Calculated properties

Co3Al2Si4 (space group P-3m1) by r²SCAN => density 4.80 g/cm^3, E_hull (compound itself excluded from the hull) 70 meV atom⁻¹, E_coh per atom 4.80 eV per atom, DOS(EF) 0.50 per eV per atom
K2LiNbO4 (space group Amm2, no. 38) by r²SCAN => density 3.25 g/cm^3, E_hull (compound itself excluded from the hull) 140 meV atom⁻¹, E_coh per atom 4.97 eV per atom
Cu2SiTe2S (space group Cc, no. 9) by r2SCAN+rVV10 => density 5.41 g/cm^3, E_coh per atom 3.75 eV per atom
LiAlSnF6 (space group R3m) by r²SCAN => density 3.85 g/cm^3, E_hull (compound itself excluded from the hull) 58 meV atom⁻¹, E_coh per atom 4.70 eV per atom
Mg2ZrTl (space group P4/mmm, no. 123) by r²SCAN => density 6.62 g/cm^3, E_hull (compound itself excluded from the hull) -37 meV atom⁻¹, E_coh per atom 2.95 eV per atom, DOS(EF) 0.42 per eV per atom
half-Heusler MgPtSb (space group F-43m) by r2SCAN+rVV10 => density 9.19 g/cm^3, E_hull (compound itself excluded from the hull) -92 meV atom⁻¹, E_coh per atom 4.34 eV per atom, DOS(EF) 0.40 per eV per atom
niobium dioxyfluoride (space group Pma2, no. 28) by r2SCAN+rVV10 => density 4.00 g/cm^3, E_coh per atom 6.42 eV per atom; vs lab value: NbO2F (cubic, Pm-3m): density 4 g/cm³ (298 K)
Li2MgZnSb2 (space group I-42d, no. 122) by rev-vdW-DF2 => density 4.18 g/cm^3, E_hull (compound itself excluded from the hull) 16 meV atom⁻¹
GeIr2Se3 (space group R-3, no. 148), spin-restricted by r2SCAN+rVV10 => density 10.74 g/cm^3, E_coh per atom 4.86 eV per atom, DOS(EF) 0.339 per eV per atom
YAl3C3 (space group P6_3/mmc, no. 194) by r2SCAN+rVV10 => density 3.92 g/cm^3, E_hull (compound itself excluded from the hull) -82 meV atom⁻¹, E_coh per atom 5.98 eV per atom
BiTeBr (space group P3m1) by vdW-DF3-opt2 => density 6.66 g/cm^3, E_hull (compound itself excluded from the hull) -41 meV atom⁻¹; vs lab value: density 6.65 g/cm³
LuPtP (space group P-6m2, no. 187) by r²SCAN => density 12.22 g/cm^3, E_hull (compound itself excluded from the hull) -23 meV atom⁻¹, E_coh per atom 5.88 eV per atom, DOS(EF) 0.32 per eV per atom
gallium monochloride (space group Cmcm, no. 63) by r²SCAN => density 3.52 g/cm^3, E_coh per atom 2.81 eV per atom
Na5H(OH)4 (space group Cm, no. 8) by r²SCAN => density 2.10 g/cm^3, E_coh per atom 3.27 eV per atom
cubic pyrochlore cadmium pyroniobate by r²SCAN => density 6.19 g/cm^3, E_hull (compound itself excluded from the hull) 13 meV atom⁻¹, E_coh per atom 5.52 eV per atom; vs lab value: density 6.28 g/cm³ (cubic, 298 K)
CuInTe2 (space group I-42d) by r²SCAN => density 5.94 g/cm^3, E_hull (compound itself excluded from the hull) -43 meV atom⁻¹, E_coh per atom 3.07 eV per atom; vs lab value: density 6.1 g/cm³ (chalcopyrite), cohesive energy 2.78 eV per atom (mass spectrometry)